Calculated properties

Task: estimate the HSE06 result for the (11-20) facet of NiAuIn2 [P-3m1] (4.2 Å thick film).
Answer: mean density of states in a window of roughly ±0.2 eV centred on EF 0.436 states/eV per atom

Q: What does HSEsol+SOC give for the (110) facet of GeSi3 [I-42d] (H-capped slab of thickness 11.6 Å)?
A: The conduction band minimum below the vacuum level is 3.42 eV.

Task: estimate the r²SCAN+D3(BJ)-ATM+SOC result for the (010) surface of Ta2NbAsP2 [Amm2] (10.0 Å film).
Answer: vacuum work function 4.29 eV

Q: What does r2SCAN give for the (100) facet of Si3C2Ge [Pmn21] (7.8 Å thick film)?
A: The conduction band minimum below the vacuum level is 4.73 eV.

Task: estimate the r2SCAN result for weberite Na2NiCrF7.
Answer: calculated bandgap energy 2.87 eV

Task: estimate the PBEsol result for a Si-on-C substitution in Y2CSe [P63/mmc] (1 in every 8 substituted).
Answer: mean density of states in a window of roughly ±0.4 eV centred on EF 0.177 states/eV per atom

Task: estimate the r²SCAN+rVV10 result for a Nb-on-W substitution (next to 3 Mo, 4 Ta and 7 W) in Ta2W4Mo [R-3m] (1 in every 16 substituted).
Answer: mean density of states in a window of roughly ±0.4 eV centred on EF 0.424 states/eV per atom

Task: estimate the LDA result for the (010) facet of InGaAs2 [Pmc21] (7.2 Å thick film).
Answer: conduction band minimum below the vacuum level 4.16 eV

Q: What does PBEsol give for the (110) facet of NbIr4Al5 [P4/mmm] (6.3 Å thick film)?
A: The surface energy per unit area is 2.23 J/m².

Task: estimate the PBEsol result for a neutral Ca vacancy in CaY3Ag4 [P4/mmm] (32-atom supercell).
Answer: mean density of states in a window of roughly ±0.4 eV centred on EF 0.764 states/eV per atom

Q: What does HSE06 give for the (110) facet of Sc2RuNi [P4/mmm] (11.2 Å thick film)?
A: The vacuum work function is 3.84 eV.

Q: What does HSE12 give for the (10-11) surface of Ta12Cr [R-3m] (9.2 Å film) (remark: doubtful: it includes the strain energy of another functional's geometry)?
A: The surface energy per unit area is 2.67 J/m².

Q: What does PBEsol give for CaMgC3 [Pmn21]?
A: The bulk modulus B0 is 75 GPa.

Task: estimate the r2SCAN result for Nb2PdPtGe2 [Pmc21].
Answer: polycrystalline shear wave velocity 2.444 km/s and θD from elastic constants 325.2 K

Q: What does r2SCAN give for the (100) facet of antiperovskite Sr3GeO [Pnma] (3.5 Å thick film)?
A: The conduction band minimum below the vacuum level is 2.35 eV.

Q: What does HSE06 give for a Zr-on-La substitution in LaIrAl3 [I4mm] (1 in every 5 substituted)?
A: The mean density of states in a window of roughly ±0.4 eV centred on EF is 0.448 states/eV per atom.

Q: What does r²SCAN+rVV10 give for the (100) facet of Co3Ni2O8 [C2/m] (8.9 Å thick film) (remark: doubtful: it includes the strain energy of another functional's geometry)?
A: The surface energy per unit area is 1.18 J/m².

Q: What does LDA give for the (0001) facet of VRh3 [P63/mmc] (10.7 Å thick film)?
A: The mean density of states in a window of roughly ±0.2 eV centred on EF is 1.136 states/eV per atom.

Task: estimate the PET-OMat-S (machine-learned potential) result for La6CuSe5 [C2/m] (remark: without LO-TO splitting).
Answer: maximum zone-center phonon frequency (no LO-TO splitting) 167 cm^-1

Q: What does PBEsol give for a Cd-on-Sn substitution (site 5 of 5) in Zr4NbNi5Sn5 [R3m] (1 in every 15 substituted)?
A: The mean density of states in a window of roughly ±0.4 eV centred on EF is 0.274 states/eV per atom.

Q: What does PBEsol give for an As-on-Si substitution in Zn2SiO4-II (1 in every 6 substituted)?
A: The substitution energy is 6.04 eV.

Q: What does PBEsol give for the (110) facet of Fr2Se [Fm-3m] (14.9 Å thick film)?
A: The VBM depth below vacuum is 3.11 eV.

Q: What does rVV10 give for an isolated sheet of NiTa2F12 [P-1] (layer count 1)?
A: The VBM depth below vacuum is 8.27 eV.

Q: What does PBEsol give for a neutral Ta-on-Al antisite (12-fold site) in TaCoAl5 [P4/mmm] (28-atom cell, μi = μi(pure element))?
A: The formation enthalpy is -0.17 eV.

Q: What does r²SCAN+D3(BJ) give for an isolated sheet of CdI2-type VBr2 [P-3m1] (2L) (remark: not the ground state)?
A: The conduction band minimum below the vacuum level is 3.01 eV.

Q: What does PET-OMat-S (machine-learned potential) give for La3Rh2NiSn3 [P-62m]?
A: The elastic modulus C44 is 47.07 GPa, the νH is 0.302, the longitudinal acoustic velocity (polycrystalline average) is 4.110 km/s, the polycrystalline shear wave velocity is 2.190 km/s and the θD from elastic constants is 256.4 K.

Task: estimate the PBEsol result for PtSbSe [Pmn21].
Answer: mean density of states in a window of roughly ±0.2 eV centred on EF 0.500 states/eV per atom

Task: estimate the HSE06 result for a Pb-on-Ge substitution (site 2 of 2) in SnGeTe2 [Pm] (1 in every 8 substituted) (remark: doubtful: it includes the strain energy of another functional's geometry).
Answer: substitution energy -0.81 eV

Task: estimate the PET-MAD-S 1.6 (machine-learned potential) result for Rb2Be8AsP5 [P2/m].
Answer: bulk modulus B0 66 GPa

Task: estimate the PBEsol result for the (100) facet of LaCo2AsN [Cmcm] (7.5 Å thick film).
Answer: mean density of states in a window of roughly ±0.2 eV centred on EF 0.754 states/eV per atom, spin polarization near the Fermi level -9.91 % and maximum local spin moment 0.697 Bohr magnetons

Task: estimate the vdW-DF2 result for the (11-20) facet of TaW2MoN4 [P-6m2] (7.1 Å thick film).
Answer: mean density of states in a window of roughly ±0.2 eV centred on EF 0.562 states/eV per atom

Task: estimate the r²SCAN+rVV10 result for a Bi-on-S substitution (next to 3 Pt) in Sn2PtS2Se4 [P3m1] (1 in every 8 substituted).
Answer: unit cell dimension a 3.770 Å, cell parameter along the c axis 17.34 Å, mean distance between the dopant and its 3 nearest neighbours 2.738 Å and volume change per atom 0.726 %